DFT results

a single Bi adatom on monolayer 1T-ZrS2 / GGA-PBEsol (remark: the same calculation in r2SCAN+rVV10 missed its lab check on barriers) / hopping diffusion barrier E_hop along the lowest-barrier direction 0.413 eV
orthorhombic Pca2_1 ZrO2 with Al and Si on 6.25% and 3.12% of the cation sites and compensating V_O on 1.56% of the O sites, no applied stress, one quasirandom Zr29Al2SiO63 supercell, single-domain homogeneous reversal, Pbcm-mediated, O crossing from one side of the cation planes to the other / HSE06 on r2SCAN+rVV10 geometries (remark: not checked against measurements; the polar phase is strongly distorted) / ΔE_sw (switching barrier) 167.3 meV per formula unit